{"formula": "gallium nitride (GaN)", "case": "F dopant on a N site complexed with a B dopant on a Ga site (F(N)–B(Ga)), charge 0, atom: N with 1 B at 1.61 Å and 3 Ga at 1.95 to 2.01 Å, 1.6 Å from the defect", "xc": "PBEsol ΔSCF on r2SCAN geometries", "remark": "such values missed their lab check", "N 1s core-level binding energy shift from the defect-free crystal [eV]": 0.21}
{"formula": "bare wurtzite ZnO(10-10)", "case": "N atom (in C6H18HfN3; bonded to 2 C and Hf) of the adsorbed product of the step Hf(NMe2)4 → Hf(NMe2)3* + NMe2*, coverage 0.75 per nm²", "xc": "PBEsol ΔSCF on r2SCAN+rVV10 geometries", "remark": "not checked against measurements; the product may have lower forms", "ΔE_B(N 1s) vs. N bonded to 2 C and 1 Hf in Hf(NMe2)4(g) [eV]": -0.06}